We ran r2SCAN meta-GGA on YCuSi2 (yttrium copper silicide) [Cmcm] and found that its spectral width of the hyperbolic region is 0.00 eV, its chroma C* is 4, its L* is 80, its a* (redness/greenness) is -2, its CIELAB b* is 4 and its lowest principal plasma energy is 2.42 eV.
We ran r2SCAN meta-GGA on TiMoC2 (titanium molybdenum carbide) [R-3m] and found that its spectral width of the hyperbolic region is 0.00 eV, its chroma C* is 8, its L* is 71, its a* (redness/greenness) is 6, its CIELAB b* is -5 and its lowest principal plasma energy is 4.26 eV.
When Y4PtTe3 [Pm-3m] is calculated with r2SCAN meta-GGA, the spectral width of the hyperbolic region is 0.00 eV, the chroma C* is 29, the L* is 52, the a* (redness/greenness) is 14, the CIELAB b* is -26 and the lowest principal plasma energy is 3.35 eV.
We ran r2SCAN meta-GGA on the Lu-Pd-Al compound LuPd2Al [Fm-3m] and found that its spectral width of the hyperbolic region is 0.00 eV, its chroma C* is 37, its L* is 83, its a* (redness/greenness) is -3, its CIELAB b* is 36 and its lowest principal plasma energy is 6.23 eV.
When CaNiIn2 [Cmcm] is calculated with r2SCAN meta-GGA, the spectral width of the hyperbolic region is 0.00 eV, the chroma C* is 3, the L* is 77, the a* (redness/greenness) is 0.00, the CIELAB b* is -3 and the lowest principal plasma energy is 3.68 eV.
When the Hf-Tc-Ir compound Hf2Tc3Ir [P6_3/mmc] is calculated with r2SCAN meta-GGA, the spectral width of the hyperbolic region is 0.00 eV, the chroma C* is 3, the L* is 83, the a* (redness/greenness) is 0.00, the CIELAB b* is 3 and the lowest principal plasma energy is 3.69 eV.
We ran r²SCAN+rVV10 on ordered Ba0.5Sr0.5Bi3 [Fm-3m] and found that its spectral width of the hyperbolic region is 0.00 eV, its chroma C* is 4, its L* is 89, its a* (redness/greenness) is 1, its CIELAB b* is 4 and its lowest principal plasma energy is 6.40 eV.
We ran r2SCAN meta-GGA on L12 YPt3 [Pm-3m] and found that its spectral width of the hyperbolic region is 0.00 eV, its chroma C* is 9, its L* is 81, its a* (redness/greenness) is -4, its CIELAB b* is -8 and its lowest principal plasma energy is 5.06 eV.
We ran r2SCAN meta-GGA on Li2Pt3B (lithium platinum boride) [P4_332] and found that its spectral width of the hyperbolic region is 0.00 eV, its chroma C* is 4, its L* is 81, its a* (redness/greenness) is -2, its CIELAB b* is 3 and its lowest principal plasma energy is 3.10 eV.
When Nb2Sb2S4F [R-3m] is calculated with r2SCAN meta-GGA, the spectral width of the hyperbolic region is 0.21 eV, the chroma C* is 3, the L* is 69, the a* (redness/greenness) is 2, the CIELAB b* is 1 and the lowest principal plasma energy is 0.59 eV.
When SrCa2In2Ge (strontium calcium indium germanide) [Cmcm] is calculated with r2SCAN meta-GGA, the spectral width of the hyperbolic region is 0.57 eV, the chroma C* is 1, the L* is 74, the a* (redness/greenness) is 1, the CIELAB b* is -1 and the lowest principal plasma energy is 1.34 eV.
We ran r2SCAN meta-GGA on the Ca-Mg-Pd compound CaMg7Pd [P312] and found that its spectral width of the hyperbolic region is 0.00 eV, its chroma C* is 3, its L* is 91, its a* (redness/greenness) is 0.00, its CIELAB b* is 3 and its lowest principal plasma energy is 5.20 eV.
When Li5Hg3 [R-3m] is calculated with r2SCAN meta-GGA, the spectral width of the hyperbolic region is 0.00 eV, the chroma C* is 0.00, the L* is 91, the a* (redness/greenness) is 0.00, the CIELAB b* is 0.00 and the lowest principal plasma energy is 5.13 eV.
When NaNb4O6 (sodium niobium oxide) [P4/mmm] is calculated with r2SCAN meta-GGA, the spectral width of the hyperbolic region is 0.00 eV, the chroma C* is 3, the L* is 70, the a* (redness/greenness) is 2, the CIELAB b* is 2 and the lowest principal plasma energy is 3.50 eV.
We ran r²SCAN+rVV10 on the Rh-Au-Sn compound RhAu3Sn4 [P2/m] and found that its spectral width of the hyperbolic region is 0.00 eV, its chroma C* is 5, its L* is 86, its a* (redness/greenness) is -1, its CIELAB b* is 5 and its lowest principal plasma energy is 5.20 eV.
When Mg4Al3Ge4 (magnesium aluminum germanide) [C2/m] is calculated with r2SCAN meta-GGA, the spectral width of the hyperbolic region is 0.00 eV, the chroma C* is 7, the L* is 80, the a* (redness/greenness) is -2, the CIELAB b* is -7 and the lowest principal plasma energy is 3.23 eV.